DFT results

Within DFT-r2SCAN, tetragonal SrZn2In2 (#139) is found to have a bulk modulus B of 52 GPa.

Within DFT-r2SCAN, tetragonal Mg4Zr (#139) is found to have a bulk modulus B of 50 GPa.

Within r2SCAN+rVV10, monoclinic CuSiF6·4H2O (#14) is found to have a bulk modulus B of 26 GPa.

Within DFT-r2SCAN, orthorhombic WCo6Al5 (#65) is found to have a bulk modulus B of 190 GPa.

Within DFT-r2SCAN, orthorhombic CaMgAg6 (#25) is found to have a bulk modulus B of 70 GPa.

Al5As2PSe3 (Pmm2) was studied in DFT-r2SCAN, where its bulk modulus B equals 54 GPa.

rhombohedral Y8SiP3Se4 (#166) was studied in DFT-r2SCAN, where its bulk modulus B equals 82 GPa.

orthorhombic LaPtZn2Al (#44) was studied in DFT-r2SCAN, where its bulk modulus B equals 93 GPa.

Within r2SCAN+U, monoclinic Rb3MnO3 (#14) is found to have a bulk modulus B of 38 GPa.

MnPt6Cu (Fm-3m) was studied in DFT-r2SCAN, where its bulk modulus B equals 233 GPa.

monoclinic CaUMo4O16 (#13) was studied in DFT-r2SCAN, where its bulk modulus B equals 82 GPa.

Within DFT-r2SCAN, orthorhombic Mn24Fe5 (#42) is found to have a bulk modulus B of 72 GPa.